Calculated properties

* a-InGaZnO4 at a low density of 4.75 g/cm³, Zn atom (bonded to 4 O; 2.85 Å from the defect) at interstitial H (charge -1; as H on metal; nearest metals In at 1.7 Å, Zn at 2.8 Å, Ga at 3.6 Å and Ga at 3.8 Å): HSE06 on r²SCAN geometries (remark: such values missed their lab check; a learned potential made the glass; usually not the lowest form at this charge; the sign means little, as η is near 1) nuclear quadrupole coupling constant C_Q of ⁶⁷Zn 11.7 MHz
* amorphous Al2O3 with 7.2 OH per nm², MoO2Cl2 adsorbed on a full inhibitor layer of hexamethyldisilazane (bound by SiMe3(NHSiMe3) + H* → SiC3H9* + SiC3H11N; 2.7 per nm²), 1.11 nm² cell, gas at 10 Pa: transition-state theory on HSE06-D3(BJ)//r²SCAN+rVV10 (remark: not checked against measurements; one patch of a glass that a learned potential made; the slab has a lower form; with estimated vibrations) log10(equilibrium coverage) of the molecularly adsorbed species at 400 °C, as a fraction of sites and with reactions neglected -9.1
* ordered Si0.5Ge0.5 (space group No. 216), knocked-on germanium atom, primary knock-on atom with 4 bonds to silicon, 0 K simulation cell of 144 atoms, launched roughly 3° off [-1-1-1] and 3° from head-on toward a bonded neighbor, launch line passing 0.1 Å from the silicon atom 2.4 Å ahead: r²SCAN molecular dynamics (remark: not checked against measurements) stored defect energy after relaxation (11.9 eV PKA) 7.41 eV
* N_O in the Ru(0001)/a-HfO2/Ru(0001) stack, in a-HfO2, 9.3 Å from the outermost atomic plane of the electrode at interface 1, coordinated by 3 Hf, 10.5×10¹³ cm⁻²: LAK (remark: one site in one model) charge state of the defect when the electrode sets the Fermi level -1 e, Bader electrons gained by the electrode from the defect -0.42, Bader effective charge of the N atom (negative = electrons gained) -1.73 e
* gaseous Si(nPr)F3, name: trifluoro(propyl)silane: ωB97M-V without VV10//ωB97X-D3(BJ) μ_tot 2.62 D
* gas-phase reaction BiBr → Bi + Br: CCSD(T)//PBE0-D3(BJ) (remark: not checked against measurements; spin-orbit coupling is treated only roughly) bond dissociation enthalpy at 298 K 239.4 kJ mol⁻¹
* an O vacancy in amorphous In-Zn oxide (In:Zn = 5:1), mean over 3 sites with 2 In + 1 Zn around the O site, Fermi level at the conduction band minimum, against ½O2: HSE06 (remark: a learned potential made the glass; not checked against measurements) energy required to form the defect in charge state +2 1.58 eV
* F on O's site in amorphous In-Ga-Zn oxide (In:Ga:Zn = 2:3:1), charge -1, as a fluoride ion, with two electrons trapped near it, with F bonded to Ga at 1.92 Å, In at 2.13 Å: r2SCAN (remark: a learned potential made the glass; in a larger cell the conduction band may take its electrons) harmonic wavenumber of the highest localised defect vibration (host immobilised) 451 cm^-1, Bader partial charge on that fluorine -0.79 e
* SiMe3F adsorbed on bare Mo(110), not dissociated, surface concentration 0.89E14 cm-2: vdW-DF2 (remark: the same calculation in r2SCAN+rVV10 missed its lab check; at best metastable, as a reacted form is lower in r2SCAN+rVV10) binding energy to the surface (negative if bound) -0.47 eV
* gas-phase reaction Ti(NMe2)2(OiPr)2 → Ti(NMe2)2(OiPr) + OiPr: ωB97M-V//PBE0-D3(BJ) (remark: not checked against measurements; unsure, as CCSD(T) disagrees) bond dissociation enthalpy at 298 K 418.7 kJ mol⁻¹, reaction free energy at 298 K and 1 bar 358 kJ mol⁻¹, reaction free energy at 500 K and 1 bar 314 kJ mol⁻¹, reaction free energy at 700 K and 1 bar 271 kJ mol⁻¹
* the gas-phase reaction SeH → Se + H: a collision-limit estimate on PBE0-D3(BJ) (remark: not checked against measurements) log10(k∞,max/s⁻¹) at 200 °C -19.1, log10(k∞,max/s⁻¹) at 300 °C -13.1, log10(k∞,max/s⁻¹) at 400 °C -8.9
* isolated H⁰–Ta⁰ atom pair, most stable electronic state found, E = 0 for the dissociated atoms: scalar-relativistic MP2 (remark: not checked against measurements) interaction energy ΔE_int at 0.07 Å 7998.3 eV, interaction energy ΔE_int at 0.1 Å 4559.7 eV, interaction energy ΔE_int at 0.125 Å 3127.4 eV, interaction energy ΔE_int at 0.15 Å 2246.5 eV, interaction energy ΔE_int at 0.2 Å 1252.9 eV, interaction energy ΔE_int at 0.25 Å 757.2 eV